Task: estimate the a study of an altermagnet's splitting in HSE06 (with r2SCAN+U+rVV10's k-mesh correction) result for MgMnF4 (No. 109).
Answer: HSE06 mean altermagnetic band splitting 0.061 eV